Computed values

Formula	Case	Theory	Distance between the central Ge and the leaving Ge [Å]	Imaginary frequency magnitude [1/cm]
fourth transition state in the aqueous cleavage of the Ge-Ge bond of Ge(OH)2F-GeH3 (a cluster model of germanium) by F⁻	3 further explicit waters, etchant at 1 mol/L, associative path; at this point: 2 H transfers	B3LYP-D4/C-PCM	6.063	423